r2SCAN + a Boltzmann size-effect model predicts that B2 MgAu ((001) single crystal, in-plane transport perpendicular to [100], fully diffuse surface scattering (p = 0)) (remark: not checked against measurements; its bulk resistivity comes from a calculation that missed its lab check) has a line resistivity at 295 K (5 nm CD, aspect ratio 1) of 19.5 uOhm cm, a line resistivity at 295 K (10 nm CD, aspect ratio 1) of 12.9 uOhm cm and a line resistivity at 295 K (20 nm CD, aspect ratio 1) of 9.40 uOhm cm.

GGA-PBEsol gives the band of the bend of CH bonded to two C and Ru (mixed with the Si-O stretch of OH bonded to Ru and Si; the 5th highest in wavenumber of 5 such; 7 modes per cell) at the reacting site after the step O-H* + RuCp2 → O-Ru(C5H5)* + CpH on α-cristobalite SiO2(101) surface with 4.9 single silanol groups per nm² (in-plane cell area of 1.6 nm²) (remark: not checked against measurements; the product may have lower forms; rough, from few k-points) a total in-plane IR intensity per cell (both components added) of 280 km/mol.

ωB97M-V//PBE0-D3(BJ) predicts that the gas-phase reaction SiMe2(OMe)2 + H2O → SiMe2(OH)(OMe) + MeOH (remark: not checked against measurements) has a 298 K reaction enthalpy of 4.6 kJ/mol, a ΔGr at 298 K and 1 bar of -1 kJ/mol, a ΔGr at 500 K and 1 bar of -6 kJ/mol and a ΔGr at 700 K and 1 bar of -12 kJ/mol.

optB88-vdW//rev-vdW-DF2 predicts that the reaction NH3* + Br* → NH2* + HBr* on Mo(111) (remark: the same calculation in rev-vdW-DF2 missed its lab check) has a transition-state energy relative to the separately adsorbed reactants of 2.00 eV.

r²SCAN predicts that CuBi in Pmma (r2SCAN structure, axes b < a < c) (remark: without dispersion, so weakly bound layers or chains may lie too far apart) has a G/A (ballistic) across (111) of 0.433 ×10¹⁵ S/m².

r²SCAN gives the W/TiN/W trilayer of bcc W(110) and N-terminated rock-salt TiN(111), 7 atomic planes thick (layers bottom-up, 10:9:10 surface cells, max. strain 1.3%, close-packed directions parallel) (remark: an idealized interface) an interlayer separation, TiN to upper tungsten of 1.25 Å, a smallest nitrogen-tungsten distance between the TiN and the upper W of 2.07 Å and a smallest titanium-tungsten distance between the TiN and the upper W of 2.90 Å.

RPBE//rev-vdW-DF2 predicts that CH3NC(CH3)NCH on Ni(111) (remark: the same calculation in rev-vdW-DF2 missed its lab check) has a formation energy referenced to gas-phase CH4, NH3 and H2 of 6.19 eV.

LAK on r2SCAN geometries predicts that an In atom (bonded to 6 O; 4.00 Å from the defect) at interstitial H (charge -1; as H on metal; nearest metals Ga at 1.7 Å, In at 2.0 Å, Ga at 3.3 Å, In at 3.3 Å and In at 3.4 Å) in amorphous In-Ga oxide (In:Ga = 1:1) (remark: such values missed their lab check, which had only other elements; a learned potential made the glass; usually not the lowest form at this charge) has a C_Q(¹¹⁵In) of -84 MHz.